Simulation summary

We ran PBEsol on the band of the Si-O stretch of OH bonded to Si (mixed with the motion of the slab's own bonds; 3 modes per cell) at the reacting site before the step O-H* + Si(nPr)(OMe)3 → O-Si(nPr)(OMe)2* + MeOH on amorphous SiO2 with 4.1 OH per nm² (1.5 nm² cell) (remark: such values missed their lab check in r2SCAN+rVV10; one small patch, and a learned potential made the glass; less sure, as it couples to atoms that were held) and found that its intensity-weighted mean harmonic frequency is 928 cm⁻¹.
When Mo self-diffusion along the Σ3 (112)[1-10] symmetric tilt grain boundary in bcc Mo is calculated with RPBE (remark: the same calculation in r2SCAN missed its lab check), the activation energy for diffusion along [1-10] (including any defect formation energy) is 3.67 eV and the activation energy for diffusion along [11-1] (including any defect formation energy) is 3.46 eV.
When gaseous IrH(PF3) (name: hydrido(trifluorophosphine)iridium) is calculated with ωB97X-D3(BJ), the zero-point energy is 0.507 eV, the lowest harmonic vibrational wavenumber is 166 cm⁻¹ and the highest normal-mode frequency (harmonic) is 2430 cm⁻¹.
We ran harmonic transition-state theory on r2SCAN+rVV10//rev-vdW-DF2 on the conversion of adsorbed CH3CH and adsorbed oxygen into adsorbed CH3C and adsorbed OH on Cu(111) (remark: the same calculation in rev-vdW-DF2 missed its lab check on barriers) and found that its common logarithm of the rate constant of the forward reaction in s⁻¹ per site, at 200 °C and unit coverages is 3.7, its common logarithm of the rate constant of the forward reaction in s⁻¹ per site, at 300 °C and unit coverages is 5.4, its common logarithm of the rate constant of the forward reaction in s⁻¹ per site, at 400 °C and unit coverages is 6.6 and its log10 of the reverse rate coefficient in s⁻¹ per surface site at 300 °C, for unit coverages of the reacting species is 1.6.
We ran scalar-relativistic LDA on an isolated neutral Te–Pb atom pair (lowest state found, impact parameter b = 0, vs. E_cm) (remark: not checked against measurements) and found that its distance of closest approach at 300 eV is 1.045 Å, its distance of closest approach at 1000 eV is 0.784 Å and its distance of closest approach at 3000 eV is 0.575 Å.
We ran r²SCAN on V_O defect in amorphous InGaZnO4 with a low density of 5.53 g/cm³ (168-atom cell, configuration 6, Fermi energy at the conduction band edge, ½O2 reference) (remark: a learned potential made the glass; not checked against measurements) and found that its defect formation energy at the lowest-energy site, q = 0 is 2.45 eV.
When the gas-phase dissociation IrOI2 → IrOI + I is calculated with ωB97M-V//ωB97X-D3(BJ) (remark: not checked against measurements; includes a large, rough spin-orbit shift; a ground state's spin is unsure; spin-contaminated), the energy required to break the bond at T = 0 K is 2.13 eV.
When tetrakis(dimethylamido)hafnium adsorbed on a full inhibitor layer of 1,2,4-triazole (bound by triazole + OH* → C2H2N3* + H2O; 4.2 per nm²), less one molecule per cell, on a-HfO2 with an OH site density of 6.7 sites/nm² (1.19 nm² slab cell, gas phase at 10 Pa) is calculated with transition-state theory on rev-vdW-DF2//r2SCAN+rVV10 (remark: not checked against measurements; one patch of a glass that a learned potential made; with estimated vibrations), the common logarithm of the fraction of sites occupied by the intact molecule at equilibrium at 250 °C, disregarding reactions is -12.7.
We ran B2GP-PLYP-D3(BJ)//ωB97X-D3(BJ) on neutral loss of CO on electron ionization of gaseous W(CO)4(PF3) (products: W(CO)3(PF3)⁺ + CO + 2 e⁻) (remark: not checked against measurements) and found that its thermochemical threshold E_th(0 K) is 10.36 eV.
We ran HSE06 ΔSCF on r2SCAN+rVV10 geometries on a surface Si atom (bonded to 3 Si, and to Cl of the adsorbate; 0.3 Å below the adsorbate-free surface's top heavy atom) beside the adsorbed product of the step SiMe3Cl → SiMe3* + Cl* on bare Si(100) in the p(2×2) buckled-dimer reconstruction (coverage 0.85 × 10¹⁴ cm⁻²) (remark: its lab check passed, but had no case like this; the product may have lower forms) and found that its Si 2p3/2 core ionization energy (relative to the vacuum level of the surface with no adsorbate, calibrated using one experimental peak) is 105.12 eV and its Si 2p3/2 core-level shift with respect to the substrate line is 0.82 eV.
When the reaction C2H3O2* + H* → AcOH at a full inhibitor layer of acetic acid (bound by AcOH + OH* → C2H3O2* + H2O; 5.4 per nm²) on a-Al2O3 with an OH site density of 7.2 sites/nm² (slab cell with a surface area of 1.11 nm²) is calculated with r2SCAN+rVV10 (remark: this method missed its lab check on layers' densities and losses; one patch of a glass that a learned potential made; the slab has a lower form), the ΔE_rxn to the adsorbed products is 1.31 eV.
When the gas-phase silylation Ru(CH3)Cp(CO)2 + Si2H6 → Ru(SiH3)Cp(CO)2 + SiH3CH3 is calculated with transition-state theory with Eckart tunneling on PBE0-D3(BJ)//ωB97X-D3(BJ) (remark: not checked against measurements; part of the path wasn't followed, so the barrier may be higher), the log10 of the high-pressure-limit rate constant (cm³ molecule⁻¹ s⁻¹) at 100 °C is -35.0, the log10 of the high-pressure-limit rate constant (cm³ molecule⁻¹ s⁻¹) at 200 °C is -30.8, the log10 of the high-pressure-limit rate constant (cm³ molecule⁻¹ s⁻¹) at 300 °C is -28.1 and the log10 of the high-pressure-limit rate constant (cm³ molecule⁻¹ s⁻¹) at 400 °C is -26.1.